Simulation summary

Si₃Ge (space group P-4m2) in which V replaces 2.08% of the Si atoms (7.5×10²⁰ cm⁻³), ordered alloy host, neutral dopants in a periodic supercell, site with 2 Si and 2 Ge neighbors, lattice fixed at undoped r2SCAN values, C2v site, without spin-orbit coupling by LAK on r2SCAN geometries (remark: not checked against measurements; another form is close in energy, and other methods may prefer it) → centroid of the majority-spin V d resonance in the valence band relative to E_VBM -0.60 eV, bottom of the majority-spin V d level in the valence band (above the valence band edge) -1.29 eV, top of the majority-spin vanadium d level in the valence band, referenced to the valence band top -0.23 eV, filling of the valence-band majority-spin V d level 100 %, share on V of the majority-spin V d level in the valence band 50 %